Calculated properties

We ran r²SCAN on a disordered solid solution of Sc0.5Y0.5Al3 in Pm-3m and found that its mean Sc–Al NN distance is 2.92 Å and its mean Y–Al NN distance is 2.98 Å.

When a disordered solid solution of PtTe0.48S1.52 in P-3m1 is calculated with r2SCAN+rVV10, the mean Pt–Te NN distance is 2.63 Å and the mean Pt–S NN distance is 2.41 Å.

When a disordered solid solution of Ni0.75Cu0.25O in Fm-3m is calculated with r2SCAN+U, the mean Ni–O NN distance is 2.09 Å and the mean Cu–O NN distance is 2.12 Å.

We ran r²SCAN on a random alloy of SrRhIr in Fd-3m and found that its average Rh–Rh nearest-neighbor distance is 2.74 Å, its mean Rh–Ir NN distance is 2.72 Å and its average Ir–Ir nearest-neighbor distance is 2.70 Å.

We ran r²SCAN on a disordered solid solution of La2MgRh0.5Ti0.5O6 in P21/c and found that its mean Rh–O NN distance is 2.00 Å and its mean Ti–O NN distance is 1.96 Å.

We ran r2SCAN+U on a disordered solid solution of BaCr0.75Co0.25P2O7 in P-1 and found that its mean Cr–O NN distance is 2.12 Å and its mean Co–O NN distance is 2.07 Å.

We ran r2SCAN+U on a disordered solid solution of Cr0.5Ru0.5O2 in P42/mnm and found that its mean Cr–O NN distance is 1.94 Å and its mean Ru–O NN distance is 1.95 Å.

When a disordered solid solution of Y0.75In1.25O3 in Ia-3 is calculated with r²SCAN, the mean Y–O NN distance is 2.27 Å and the mean In–O NN distance is 2.20 Å.

When a disordered solid solution of CdGe0.125Si0.875As2 in I-42d is calculated with r2SCAN+rVV10, the mean Ge–As NN distance is 2.43 Å and the mean Si–As NN distance is 2.36 Å.

When a disordered solid solution of Cu2CdGeTe3Se in I-42m is calculated with r2SCAN+rVV10, the mean Cu–Te NN distance is 2.55 Å, the mean Cu–Se NN distance is 2.41 Å, the mean Cd–Te NN distance is 2.82 Å, the mean Cd–Se NN distance is 2.68 Å, the mean Ge–Te NN distance is 2.62 Å and the mean Ge–Se NN distance is 2.44 Å.

We ran r2SCAN+rVV10 on a disordered solid solution of Ti0.476Hf0.524Te2 in P-3m1 and found that its mean Ti–Te NN distance is 2.79 Å and its mean Hf–Te NN distance is 2.86 Å.

When a random alloy of Cu0.25Ag0.75AlTe2 in I-42d is calculated with r2SCAN+rVV10, the mean Cu–Te NN distance is 2.59 Å and the mean Ag–Te NN distance is 2.77 Å.

We ran r²SCAN on a disordered solid solution of CuGaS0.75Se1.25 in I-42d and found that its mean Cu–S NN distance is 2.29 Å, its mean Cu–Se NN distance is 2.42 Å, its mean Ga–S NN distance is 2.32 Å and its mean Ga–Se NN distance is 2.42 Å.

When a disordered solid solution of Al0.633V0.367Sb in F-43m is calculated with r2SCAN+rVV10, the mean Al–Sb NN distance is 2.67 Å and the mean V–Sb NN distance is 2.68 Å.

When a disordered solid solution of Ga0.364Al0.636As in F-43m is calculated with r²SCAN, the mean Ga–As NN distance is 2.46 Å and the mean Al–As NN distance is 2.46 Å.

We ran r²SCAN on a random alloy of Al1.5Sc0.5O3 in R-3c and found that its mean Al–O NN distance is 1.94 Å and its mean Sc–O NN distance is 2.08 Å.

We ran r²SCAN on a disordered solid solution of Co0.746Pt0.254 in Fm-3m and found that its average Co–Co nearest-neighbor distance is 2.55 Å, its mean Co–Pt NN distance is 2.61 Å and its average Pt–Pt nearest-neighbor distance is 2.69 Å.

When a disordered solid solution of V0.625Ge0.375O2 in P42/mnm is calculated with r2SCAN+U, the mean V–O NN distance is 1.93 Å and the mean Ge–O NN distance is 1.89 Å.

We ran r²SCAN on a random alloy of Ti2Al0.75In0.25C in P63/mmc and found that its mean Ti–Al NN distance is 2.92 Å, its mean Ti–In NN distance is 2.94 Å, its average Al–Al nearest-neighbor distance is 3.05 Å, its mean Al–In NN distance is 3.10 Å and its average In–In nearest-neighbor distance is 3.14 Å.

We ran r²SCAN on a random alloy of Sc3.75As0.25C3 in I-43d and found that its mean Sc–C NN distance is 2.26 Å and its mean As–C NN distance is 2.03 Å.

We ran r2SCAN+rVV10 on a disordered solid solution of Sr0.75Ca2.25SiO in Pnma and found that its mean Sr–O NN distance is 2.49 Å and its mean Ca–O NN distance is 2.37 Å.

When a random alloy of Y1.25Sc0.75O3 in Ia-3 is calculated with r²SCAN, the mean Y–O NN distance is 2.27 Å and the mean Sc–O NN distance is 2.16 Å.

We ran r2SCAN+rVV10 on a disordered solid solution of CdTe0.486S0.514 in F-43m and found that its mean Cd–Te NN distance is 2.80 Å and its mean Cd–S NN distance is 2.56 Å.

When a disordered solid solution of TiIr2.25Zn0.75 in Pm-3m is calculated with r²SCAN, the mean Ti–Ir NN distance is 2.71 Å, the mean Ti–Zn NN distance is 2.78 Å, the average Ir–Ir nearest-neighbor distance is 2.73 Å, the mean Ir–Zn NN distance is 2.70 Å and the average Zn–Zn nearest-neighbor distance is 2.75 Å.